Q: What does LDA give for a neutral In-on-P antisite defect (next to 4 Al) in InAl5P6 in #21 (supercell of 24 atoms)?
A: The total spin moment per cell is 0.000 μB and the maximum site-projected spin moment is 0.000 μB.

Task: estimate the r²SCAN result for an Ir dopant on a Mg site in ringwoodite (magnesium orthosilicate) (1-in-8 replacement).
Answer: total spin moment per cell 1 μB and maximum site-projected spin moment 0.677 μB

Task: estimate the r²SCAN+rVV10 result for a neutral W vacancy (next to 6 Se) in WSeS in P-6m2 (24-atom cell) (remark: doubtful: the moment doesn't fit the electron count, so bands are partly filled on this k-mesh).
Answer: total spin moment per cell 0.928 μB and maximum site-projected spin moment 0.081 μB

Task: estimate the r²SCAN result for a Pb dopant on an In site in thortveitite-type indium disilicate (1-in-6 replacement).
Answer: total spin moment per cell 1 μB and maximum site-projected spin moment 0.209 μB

Q: What does LDA give for a neutral Sn vacancy defect (4-fold site) in Sn2GeSi3N8 in #160 (supercell of 28 atoms)?
A: The total spin moment per cell is 2.005 μB and the maximum site-projected spin moment is 0.738 μB.

Q: What does EV93 give for Bi substituting for Te in Cu4TiTe4 in I-42m (1 in 16) (remark: doubtful)?
A: The total spin moment per cell is 0.329 μB and the maximum site-projected spin moment is 0.121 μB.

Q: What does LDA give for an In dopant on a Ge site in Sr2GeO4 (strontium orthogermanate) in #70 (1-in-4 replacement)?
A: The total spin moment per cell is 0.997 μB and the maximum site-projected spin moment is 0.136 μB.

Task: estimate the rMS-RPBEl result for a Cu dopant on a Mg site in BaMg2FeH8 in #164 (1-in-6 replacement).
Answer: total spin moment per cell 1 μB and maximum site-projected spin moment 0.296 μB

Task: estimate the r²SCAN result for a neutral Cl vacancy defect in RbMnCl3 (rubidium manganese trichloride) in #221 (supercell of 40 atoms) (remark: doubtful: the run may have ended in a false, metastable or unconverged electronic or spin state).
Answer: total spin moment per cell 0.006 μB

Task: estimate the r²SCAN result for a N dopant on an O site (2-fold site) in BaVO3Cl in #62 (1-in-24 replacement).
Answer: total spin moment per cell 1 μB and maximum site-projected spin moment 0.532 μB

Task: estimate the r²SCAN result for a Mn dopant on a Cu site in IrCuAl6 in #123 (1-in-4 replacement) (remark: doubtful).
Answer: total spin moment per cell 2.628 μB

Task: estimate the EV93 result for a neutral O vacancy in Ba5Bi2O2 in P4/mmm (36-atom cell) (remark: doubtful: the moment doesn't fit the electron count, so bands are partly filled on this k-mesh).
Answer: total spin moment per cell 1.704 μB and maximum site-projected spin moment 0.041 μB

Q: What does r²SCAN0 give for Fe substituting for Te (site 1 of 5) in Ga7Te10 in R32 (1 in 20)?
A: The total spin moment per cell is 2 μB and the maximum site-projected spin moment is 3.009 μB.

Task: estimate the r²SCAN result for a neutral Zn vacancy defect (site 2 of 3) in MgCdZn3O5 in #8 (supercell of 30 atoms).
Answer: total spin moment per cell 2 μB and maximum site-projected spin moment 0.278 μB

Task: estimate the TASK result for a Cu dopant on a Si site in tetragonal silicon disulfide in #122 (1-in-8 replacement).
Answer: total spin moment per cell 1 μB and maximum site-projected spin moment 0.183 μB

Q: What does r²SCAN give for the neutral Ag self-interstitial in Ag3VSe4 in #215 (supercell of 32 atoms)?
A: The total spin moment per cell is 1 μB and the maximum site-projected spin moment is 0.479 μB.